First-principles data

Compound; Symmetry; System; expt.; Functional; Remark; Result
ZrSn2O6; P-31m; -; -; SevenNet-l3i5 (machine-learned potential); -; "isotropic shear modulus μ (Hill approximation) 83.70 GPa; VRH-averaged elastic modulus E 217.6 GPa; c11 311.4 GPa; c12 150.1 GPa; c13 136.2 GPa; c33 206.3 GPa"
TaFeF6; Fm-3m, No. 225; +2% [001] uniaxial strain, lateral dimensions fixed; -; PBEsol; -; net magnetization 0.38 μ_B/atom
YLiF4; P4/mmm, No. 123; -; YLiF4 (I41/a): band gap = 10.48 eV; GW (G0W0@r2SCAN); -; calculated lowest direct bandgap 11.20 eV
LaCsO2; P63/mmc, No. 194; -; -; r2SCAN+D4; without LO-TO splitting; ω_max(Γ) 434 cm⁻¹
Al3PtLa2; R-3m, No. 166; -; -; MS2; -; DOS within ~0.2 eV of E_F 0.520 states/eV per atom
SnZn2Te4; P-42m, No. 111; -; -; HSE06; -; electron band mass 0.13 m0
Al2Ru4WTi; P4/mmm, No. 123; -; -; r2SCAN; doubtful; "phonon-induced electrical resistivity parallel to the basal plane at 300 K 32.03 micro-ohm cm; c-axis resistivity due to electron-phonon scattering at 300 K 27.27 micro-ohm cm; electron-phonon coupling strength λ 0.073; mean free path l_e of conduction electrons at 300 K 30.52 nm"
Zn5Cd2BeTe8; R3m, No. 160; -; -; r2SCAN0+SOC; -; calculated VBM–CBM gap 2.52 eV
Cu3NiSc4; P4/mmm, No. 123; -; -; HSE06; -; enthalpy of formation -0.33 eV atom⁻¹
CdZn4S3Te2; R3m; -; -; HSE12s; without LO-TO splitting; ω_max(Γ) 334 cm⁻¹
Ti2ZrS5Se; Cm, No. 8; -; -; r2SCAN+rVV10; -; volume 21.1 Å³ per atom
Hf2LiN3; P-3m1, No. 164; -; -; PBEsol; -; calculated VBM–CBM gap 1.81 eV